Computed values

Q: What does r2SCAN meta-GGA give for Ca₂O₄Zr in Pbca?
A: The calculated density is 4.01 g/cm³, the signed distance to the hull of all other phases (positive above) is 43 meV/atom and the cohesive energy (E_coh) is 6.48 eV atom⁻¹.

Q: What does r2SCAN meta-GGA give for BeCdS₂ in Pna2₁?
A: The net spin moment is 0.00 μB/atom.

Task: estimate the r2SCAN meta-GGA result for the (331) facet of Co₇NiSi₁₆ in Fm3̄m (no spin).
Answer: surface formation energy 1.89 J m⁻²

Task: estimate the r2SCAN+rVV10 result for As₆GdS₃₆Sb₁₇ in Pm (remark: the magnetic order is undecided).
Answer: largest atomic magnetic moment 6.98 μB, spontaneous magnetization 0.06 T and E(lowest non-FM order) − E(FM) 0.0 meV per magnetic atom

Q: What does r2SCAN meta-GGA give for B₄N₂Si₂Zr₅ in P3̄m1 (no spin)?
A: The calculated density is 6.00 g/cm³, the cohesive energy (E_coh) is 6.66 eV atom⁻¹ and the DOS at the Fermi level is 0.153 per eV per atom.

Task: estimate the G0W0 with the Bethe-Salpeter equation (from r2SCAN) result for Ca₃Cd₂O₅ in C2/m (remark: estimated for the indirect exciton, with the direct one at 4.13 eV).
Answer: calculated optical band gap (G0W0-BSE) 3.83 eV

Task: estimate the HSE06 hybrid DFT result for AlCuSTe in I2₁2₁2₁.
Answer: cell volume per atom 22.9 A^3/atom

Q: What does r2SCAN meta-GGA give for Cu₂HfSi₂ in Cmcm?
A: The bulk modulus B is 142 GPa.